formula	symmetry	theory	remark	energy of formation [eV/atom]
monoclinic Fe₄Pt₃Co	C2/m	r2SCAN	-	-0.3
trigonal Ir₅Al₇	P3m1	PBEsol	-	-0.4
orthorhombic Cu₂GaAlSe₄	Aem2	r2SCAN	-	-0.6
tetragonal SrCaAu₂F₈	I422	OFR2	doubtful: it includes the strain energy of another functional's geometry	-2.3
tetragonal Al₂GeS	I-42d	optB88-vdW	-	-0.6
rhombohedral Ti₂Mo₂C₃	R3m	r2SCAN	doubtful: it includes the strain energy of another functional's geometry	-0.5
trigonal In₂SnSTe₂	P3m1	MACE-MPA-0 (machine-learned potential)	-	-0.3
monoclinic RuAsS	P2₁	HSE06	doubtful: it includes the strain energy of another functional's geometry	-0.7